Computed values

YSc₃O₆ (Ia3̄), magnesium-for-scandium substitution
functional: derived from HSE06, and from the study of a defect (r2SCAN, against HSE06's band edges, with one trapped carrier's self-interaction removed)
depth of the dopant acceptor level from the nearest band edge: 1.07 eV

Fe₂SiN₃ (Cmc2₁)
functional: r2SCAN
ΔE_f: -0.5 eV per atom

NaMoNi₄Cu₂ (I4̄m2)
functional: r2SCAN
total magnetic moment per atom: 0.0 μB per atom

Na₇Cu₃HgP₄ (P1)
functional: r2SCAN
ε_∞ (r2SCAN): 8.54

Al₂₃VTe₁₃S₂₃(010) surface (P1)
functional: r2SCAN
remark: perhaps lowered by a distortion
surface formation energy: 0.5 J m-2

Li2PoO4 (P4122)
functional: r2SCAN
mass density: 5.81 g/cm^3
formation energy ΔE_cp relative to the most competing phases: 53 meV per atom
cohesive energy of the solid: 3.76 eV per atom

Al₄V₂O₉ (P3̄c1)
functional: r2SCAN+U
mass density: 4.31 g/cm^3
formation energy ΔE_cp relative to the most competing phases: 36 meV per atom

Mg₂HfTe₄(103) surface (P4₁22)
functional: r2SCAN+rVV10
remark: perhaps lowered by a distortion
surface formation energy: 0.5 J m-2

Pd₄Pb(0001) surface (R3̄m)
functional: the study of adsorption in HSE06+D4 (starting from r2SCAN's structures)
remark: on one of two sides that nearly tie
ΔE_H* (HSE06+D4): -1.01 eV
ΔE_H* − ΔE_S* at the HSE06-D4 level: 0.22 eV

Li₂In₃Zr₁₀N₁₅ (C2)
functional: r2SCAN
mass density: 6.81 g/cm^3
formation energy ΔE_cp relative to the most competing phases: 178 meV per atom
cohesive energy of the solid: 5.99 eV per atom
total density of states (TDOS) at E_F: 0.13 per eV per atom

Lu₂RuAl (P4/mmm)
functional: r2SCAN
ΔE_f: -0.5 eV per atom

Na₂RuNbO₆ (Imma)
functional: r2SCAN
rigidity modulus: 77 GPa
Young's modulus: 190 GPa